Within vdW-DF3-opt1, Cu5P2(110) in No. 72 (10.2 Å thin film) (remark: doubtful: it includes the strain energy of another functional's geometry) is found to have a surface formation energy of 1.13 J m-2.
The (110) surface of RhNiCu4 in P4/mmm (3.6 Å film) was studied in mBEEF (remark: doubtful), where its density of states within about 0.2 eV of the Fermi energy equals 0.607 states/eV per atom.
Within HSE12s, a substitutional I impurity at the Te site (ITe) in Y4As3Te in No. 47 (sublattice concentration 1/4) is found to have a density of states within about 0.4 eV of the Fermi energy of 0.234 states/eV per atom.
Within r2SCAN, Sn2AgLa8 in No. 12 is found to have a volume of 33.3 Å3/atom.
A substitutional Ni impurity at the Cu site (NiCu) in CuPd4 in No. 139 (sublattice concentration 1/5) was studied in HSE06 (remark: doubtful), where its density of states within about 0.4 eV of the Fermi energy equals 0.568 states/eV per atom.
GaRh6Sc5 in No. 71 was studied in MACE-MPA-0 (machine-learned potential) (remark: without LO-TO splitting), where its highest optical phonon frequency at Γ equals 267 cm-1.
Within r2SCAN+D3(BJ)-ATM, a neutral La-site vacancy (VLa) (site 2 of 3) in OsLa6I10 in No. 2 (34-site supercell, all Δμ = 0 relative to the elemental phases) (remark: doubtful: it includes the strain energy of another functional's geometry) is found to have a defect formation energy of 2.46 eV.
Cd2PbCs2Se4 in No. 12 was studied in PBEsol, where its mh* (harmonic average over directions) equals 1.124 m_0.